Computed values

As2 Hf1 Os2 Ti1 (space group #38), +0.5% (100) biaxial strain by LDA => energy relative to the unstrained cell 0.762 meV/atom, mean in-plane stress, positive in tension 1.679 GPa
Pb2SeTe (space group R-3m), +1% biaxial strain in the (0001) plane by GGA-PBE => energy relative to the unstrained cell 1.183 meV/atom, mean in-plane stress, positive in tension 0.619 GPa
Al1 Ga1 In2 O6 (space group #146), -1% (0001) biaxial strain by GGA-PBE => energy relative to the unstrained cell 2.987 meV/atom, mean in-plane stress, positive in tension -4.112 GPa
Bi2 O2 Se1 (space group #139), -4.5% uniaxial strain parallel to [001] by PBE+D3(BJ) => energy relative to the unstrained cell 13.65 meV/atom, uniaxial stress, positive in tension -5.202 GPa
Ge3 Si1 (space group #160), ε_biax = -2.25% in the (0001) plane, all other strains zero by GFN1-xTB (tight binding) => energy relative to the unstrained cell 14.21 meV/atom, mean in-plane stress, positive in tension -4.495 GPa
Mn1 O6 Zn5 (space group #156), uniaxial ε_[11-20] = +3%, ε_⊥ = 0 by rigid-ion Morse (force field) => energy relative to the unstrained cell 6.172 meV/atom, uniaxial stress, positive in tension 5.387 GPa
B2 Fe1 Ni1 (space group #11), uniaxial ε_[001] = +1.6%, ε_⊥ = 0 by PET-OMat-S (machine-learned potential) => energy relative to the unstrained cell 2.196 meV/atom, uniaxial stress, positive in tension 5.459 GPa
Fe2Co6NiSi3 (space group I4/mmm), -2% uniaxial strain along [100] by MACE-MPA-0 (machine-learned potential) => energy relative to the unstrained cell 2.104 meV/atom, uniaxial stress, positive in tension -2.685 GPa
Fe6 Ni1 Pt1 (space group #123), ε_biax = -2.25% in the (110) plane, all other strains zero by MACE-MPA-0 (machine-learned potential) => energy relative to the unstrained cell 17.61 meV/atom, mean in-plane stress, positive in tension -10.49 GPa
As4 Ga5 P1 (space group #82), +1.5% (001) biaxial strain by PET-OMat-S (machine-learned potential) => energy relative to the unstrained cell 3.387 meV/atom, mean in-plane stress, positive in tension 1.518 GPa
Ge2 Hf1 O8 Zr1 (space group #82), -4.5% (001) biaxial strain by MACE-MPA-0 (machine-learned potential) => energy relative to the unstrained cell 60.04 meV/atom, mean in-plane stress, positive in tension -20.33 GPa
GeSi3 (space group P-4m2), +1% biaxial strain in the (100) plane by GGA-PBEsol => energy relative to the unstrained cell 2.439 meV/atom, mean in-plane stress, positive in tension 1.885 GPa
WMoSe4 (space group P-6m2), -3.6% biaxial strain in the (0001) plane, other dimensions held by rev-vdW-DF2 => energy relative to the unstrained cell 41.03 meV/atom, mean in-plane stress, positive in tension -9.466 GPa
CsCl-type NiAl, -2.4% uniaxial strain parallel to [001] by GGA-PBEsol (remark: doubtful) => energy relative to the unstrained cell 2.047 meV/atom
tausonite (SrTiO3), -0.8% (001) biaxial strain by GGA-PBEsol => energy relative to the unstrained cell 2.008 meV/atom, mean in-plane stress, positive in tension -3.268 GPa
SnGeSc2Sb2S8 (space group C222), +3% biaxial strain in the (001) plane by GGA-PBEsol => energy relative to the unstrained cell 11.42 meV/atom, mean in-plane stress, positive in tension 2.716 GPa
SnSi2Ge3 (space group I-4m2), +0.75% biaxial strain in the (001) plane by PET-OMat-S (machine-learned potential) => energy relative to the unstrained cell 0.862 meV/atom, mean in-plane stress, positive in tension 0.742 GPa
Na3 S3 Sb1 Se1 (space group #160), -1.5% (0001) biaxial strain by MACE-MPA-0 (machine-learned potential) => energy relative to the unstrained cell 0.493 meV/atom, mean in-plane stress, positive in tension -0.222 GPa
Co1 Fe1 Mn2 (space group #71), ε_biax = +2.4% in the (001) plane, all other strains zero by MEAM (force field) => energy relative to the unstrained cell 16.01 meV/atom, mean in-plane stress, positive in tension 8.475 GPa
B3 AgCl, +1% uniaxial strain parallel to [110] by PET-OMAD-S (machine-learned potential) => energy relative to the unstrained cell 0.056 meV/atom, uniaxial stress, positive in tension 0.086 GPa
Te1 Zn1 (space group #216), +0.5% (110) biaxial strain by WC => energy relative to the unstrained cell 0.425 meV/atom, mean in-plane stress, positive in tension 0.474 GPa
Au2 In2 O3 S3 (space group #5), ε_biax = +2% in the (100) plane, all other strains zero by SevenNet-0 (machine-learned potential) => energy relative to the unstrained cell 3.757 meV/atom, mean in-plane stress, positive in tension 1.577 GPa
Ge2 Sb2 Se5 (space group #8), -0.8% (010) biaxial strain by GGA-PBEsol => energy relative to the unstrained cell 1.083 meV/atom, mean in-plane stress, positive in tension -0.831 GPa
Hf1 Pt1 S2 Se2 (space group #6), [010], [100] shear strain component = +6.75% by PET-OMAD-S+D3(BJ) (machine-learned potential) => energy relative to the unstrained cell 6.842 meV/atom, shear stress 1.587 GPa